{"formula": "bixbyite In2O3", "sg": "Ia-3", "case": "O–Si defect pair (O(i)–Si(In)), charge +1, C1 symmetry, local vibrational mode: the highest of 5 found about its light atoms, mainly a stretch of O-O", "xc": "DFT-r2SCAN", "remark": "its lab check passed, but had no case like this", "harmonic wavenumber [cm-1]": 930, "harmonic wavenumber (³⁰Si in place of ²⁸Si at the defect's Si) [cm-1]": 928, "harmonic wavenumber (¹⁸O in place of ¹⁶O at the defect's O) [cm-1]": 899, "harmonic wavenumber (¹⁸O in place of ¹⁶O at an O 1.47 Å from the defect's O) [cm-1]": 913}